Simulation summary

| Compound | Symmetry | Functional | Remark | Formation energy [eV/atom] |
|---|---|---|---|---|
| ZnHfO3 | Amm2 | HSE06 | - | -2.52 |
| ScAuSn5 | P4/mmm | r2SCAN+SOC | doubtful: it includes the strain energy of another functional's geometry | -0.05 |
| CdZn3S2Te2 | R3m | GGA-PBEsol | - | -0.48 |
| α-Li6UO6 | - | r²SCAN | - | -2.57 |
| Rh3CuAl2 | P3m1 | MACE-MPA-0 (machine-learned potential) | - | -0.39 |
| Zr2TiSnS8 | P-3m1 | MS0 | doubtful: it includes the strain energy of another functional's geometry | -1.28 |
| ZrCu2Sn | P6_3/mmc | SCAN | doubtful: it includes the strain energy of another functional's geometry | -0.38 |
| LuTe | P6_3/mmc | MACE-MPA-0 (machine-learned potential) | - | -1.14 |
| HfZrTaTe6 | R3 | rev-vdW-DF2 | - | -0.66 |
| ZrRuSi4C6 | Pmm2 | MACE-MPA-0 (machine-learned potential) | - | -0.05 |
| HfAuB4 | P6/mmm | GGA-PBEsol | - | -0.10 |
| SrScIr2Ga2 | P-3m1 | rev-vdW-DF2 | - | -0.70 |
| Ge3ZrO8 | P-42m | SevenNet-0 (machine-learned potential) | - | -1.91 |
| Ga4Al3Sb2As5 | R3m | HSE06 | doubtful: it includes the strain energy of another functional's geometry | -0.42 |
| SrTe3 | P-42_1m | LDA | doubtful: it includes the strain energy of another functional's geometry | -0.80 |
| CsCoBr3 | Pm-3m | GGA-PBEsol | not the ground state | -0.94 |
| C4H8N2Te4 | C2/m | r²SCAN | doubtful: it includes the strain energy of another functional's geometry | 0.15 |
| ZrMo2O8 | P-3m1 | optB88-vdW | doubtful: it relaxed to a cell whose proportions differ from the given one's by over 8% | -2.62 |
| FeCoPd | Pnma | PET-OMat-S (machine-learned potential) | - | 0.02 |
| Na2LiVH6 | Fm-3m | GGA-PBEsol | - | -0.13 |
| Mg2Ge2NSb3 | C2 | r²SCAN | - | -0.16 |
| CdSbP | C2 | PET-OMat-S (machine-learned potential) | - | -0.01 |
| LiGaSe2 | P-4m2 | RPA@r2SCAN | - | -1.05 |
| VMn2 | I4/mmm | GGA-PBEsol | - | -0.14 |